Within r2SCAN+U+rVV10, the (011) face of CoSeO₄·5H₂O (space group P1̄) (O (out of OH₂) termination above 2 H (out of OH₂) and H) is found to have a filled surface states above valence top of 0.11 eV and a tensile surface stress averaged over directions of 0.5 N/m.
The (101̄0) face of yttrium orthoscandate (YScO₃) (space group P6₃/mmc) (ScO₂ termination above Y₂O₂) was studied in r²SCAN, where its filled surface states above valence top equals 0.17 eV, its empty surface states below conduction bottom equals 0.27 eV and its tensile surface stress averaged over directions equals 1.6 N/m.
Within r²SCAN, the (102) face of dibarium trisilicate (Ba₂Si₃O₈) (space group P2₁) (2 Ba termination above 2 O and 2 O) is found to have a filled surface states above valence top of 0.45 eV and a tensile surface stress averaged over directions of -0.2 N/m.
The (0001) face of NaLi₃BaB₆O₁₂ (space group R3̄) (Ba termination above 3 O) was studied in r²SCAN, where its filled surface states above valence top equals 0.11 eV and its tensile surface stress averaged over directions equals 0.2 N/m.
Within r²SCAN, the (101̄1) face of trimagnesium dinitride (Mg₃N₂) (space group R3̄c) (Mg termination above N, Mg and N) is found to have a filled surface states above valence top of 0.10 eV, an empty surface states below conduction bottom of 0.71 eV and a tensile surface stress averaged over directions of -0.7 N/m.
The (010) face of indium sesquiselenide (In₂Se₃) (space group Cc) (In termination above Se) was studied in r2SCAN+rVV10, where its filled surface states above valence top equals 0.10 eV and its tensile surface stress averaged over directions equals 0.0 N/m.
Within r2SCAN+rVV10, the (101) face of bismuthinite (bismuth sulphide) (space group Pnma) (S termination above S) is found to have a filled surface states above valence top of 0.27 eV and a tensile surface stress averaged over directions of 0.3 N/m.
Within r²SCAN, the (010) surface of SrSi7N10 (space group Pc) (ending in N over Sr, 2 Si and 2 N) is found to have a filled surface states above valence top of 0.71 eV, an empty surface states below conduction bottom of 1.31 eV and a tensile surface stress averaged over directions of -0.1 N/m.
The (101) face of sillimanite-type lithium zinc fluorosulphate (a half layer of Li termination above F) was studied in r²SCAN, where its filled surface states above valence top equals 0.34 eV, its empty surface states below conduction bottom equals 0.61 eV and its tensile surface stress averaged over directions equals 0.0 N/m.
Within r²SCAN, the (101) face of Sr₂BN₂Cl (space group Pnma) (Sr termination above N, Cl and B) is found to have a filled surface states above valence top of 0.24 eV, an empty surface states below conduction bottom of 1.51 eV and a tensile surface stress averaged over directions of 0.1 N/m.
Within r2SCAN+rVV10, the (10-110) surface of Ba4CaS5 (space group R-3m) (ending in Ba4CaS5 over Ba4CaS5) is found to have a filled surface states above valence top of 0.14 eV and a tensile surface stress averaged over directions of 0.8 N/m.
Within r²SCAN, the (100) face of YGaF₆ (space group Fm3̄m) (F termination above YGaF₄) is found to have a filled surface states above valence top of 1.46 eV, an empty surface states below conduction bottom of 0.28 eV and a tensile surface stress averaged over directions of 0.5 N/m.
Within r²SCAN, the (111̄) face of TiSi₂O₆ (space group C2/c) (O termination above Si) is found to have a filled surface states above valence top of 0.42 eV and a tensile surface stress averaged over directions of -0.3 N/m.
Within r2SCAN+U, the (110) face of Fe(BF₄)F (space group C2/c) (F termination above BF) is found to have a filled surface states above valence top of 0.27 eV and a tensile surface stress averaged over directions of 0.1 N/m.
The (010) face of LiB₁₃C₂ (space group Imma) (a half layer of LiB termination above B) was studied in r²SCAN, where its filled surface states above valence top equals 1.60 eV, its empty surface states below conduction bottom equals 0.93 eV and its tensile surface stress averaged over directions equals 1.0 N/m.
Within r2SCAN+U, the (0001) face of BaSrFe₄O₈ (space group P3̄1m) (a half layer of BaO₂ termination above 2 Fe) is found to have a filled surface states above valence top of 0.69 eV, an empty surface states below conduction bottom of 1.75 eV and a tensile surface stress averaged over directions of 0.8 N/m.
Within r2SCAN+rVV10, the (011) face of europous chloride (EuCl₂) (space group Pnma) (Cl termination above Cl and Eu) is found to have a filled surface states above valence top of 0.17 eV and a tensile surface stress averaged over directions of 0.4 N/m.
The (010) surface of IrSiTe (space group P21/c) (ending in Si over Te) was studied in r²SCAN, where its filled surface states above valence top equals 0.35 eV, its empty surface states below conduction bottom equals 0.37 eV and its tensile surface stress averaged over directions equals 0.0 N/m.
The (110) surface of MgF2 (space group Pa-3) (ending in F over Mg2F2) was studied in r²SCAN, where its filled surface states above valence top equals 0.83 eV, its empty surface states below conduction bottom equals 0.23 eV and its tensile surface stress averaged over directions equals 0.8 N/m.
Within r²SCAN, the (102) face of La₂MoO₆ (space group I4̄2m) (O (out of LaO) termination above La (out of LaO) and O) is found to have a filled surface states above valence top of 0.23 eV, an empty surface states below conduction bottom of 0.11 eV and a tensile surface stress averaged over directions of 2.1 N/m.
The (111) face of Ba₂ZnTeO₆ (space group Fm3̄m) (a half layer of Zn termination above BaO₃) was studied in r²SCAN, where its filled surface states above valence top equals 0.24 eV and its tensile surface stress averaged over directions equals -0.7 N/m.
Within r2SCAN+rVV10, the (100) face of BaMnSbF (space group P4/nmm) (BaMnSbF termination above BaMnSbF) is found to have a filled surface states above valence top of 0.22 eV and a tensile surface stress averaged over directions of -0.1 N/m.
Within r2SCAN+U+rVV10, the (111) face of cesium hexachlorotitanate(III) (Cs₃TiCl₆) (space group C2/c) (Cs termination above Cs and Cl) is found to have a filled surface states above valence top of 0.13 eV and a tensile surface stress averaged over directions of 0.1 N/m.
The (101) face of CsSr₂Nb₃O₁₀ (space group P4/mmm) (a half layer of O termination above O and Sr) was studied in r²SCAN, where its filled surface states above valence top equals 0.14 eV and its tensile surface stress averaged over directions equals 0.9 N/m.
The (110) face of C₁₂H₁₂HoNaO₁₂ (space group C222₁) (2 H (out of H₂O) termination above O (out of H₂O) and H) was studied in r2SCAN+rVV10 (remark: 4f levels left out), where its filled surface states above valence top equals 0.10 eV and its tensile surface stress averaged over directions equals 0.4 N/m.
The (101) surface of RbAlF4 (space group P4/mbm) (ending in half a plane of F over half a plane of F, RbAl, 2 F, 2 F and RbAl) was studied in r²SCAN, where its filled surface states above valence top equals 0.70 eV, its empty surface states below conduction bottom equals 0.36 eV and its tensile surface stress averaged over directions equals 0.1 N/m.
The (101) face of Ba₂NiF₆ (space group I4/mmm) (a half layer of F termination above Ba) was studied in r2SCAN+U, where its filled surface states above valence top equals 0.19 eV, its empty surface states below conduction bottom equals 0.83 eV and its tensile surface stress averaged over directions equals -0.1 N/m.
The (101) face of Ti₃Pt₄Bi₂Sb₂ (space group I4̄2m) (a half layer of Bi termination above Pt) was studied in r²SCAN, where its filled surface states above valence top equals 0.17 eV, its empty surface states below conduction bottom equals 0.31 eV and its tensile surface stress averaged over directions equals 1.4 N/m.
Within r2SCAN+rVV10, the (101̄1) face of KGdS₂ (space group R3̄m) (a half layer of K termination above S) is found to have a filled surface states above valence top of 0.14 eV and a tensile surface stress averaged over directions of 0.3 N/m.
The (100) surface of Ca4GeSe5 (space group I4) (ending in half a plane of GeSe over CaSe) was studied in r2SCAN+rVV10, where its filled surface states above valence top equals 0.12 eV and its tensile surface stress averaged over directions equals 0.4 N/m.
Within r²SCAN, the (110) face of Co₄SnS₈ (space group F4̄3m) (a half layer of S termination above Co, a half layer of S and Co₂SnS₄) is found to have a filled surface states above valence top of 0.24 eV, an empty surface states below conduction bottom of 0.22 eV and a tensile surface stress averaged over directions of 0.4 N/m.
Within r2SCAN+U, the (011̄2) face of chromium orthoborate (CrBO₃) (space group R3̄c) (a half layer of BO termination above O) is found to have a filled surface states above valence top of 0.61 eV, an empty surface states below conduction bottom of 0.65 eV and a tensile surface stress averaged over directions of 1.3 N/m.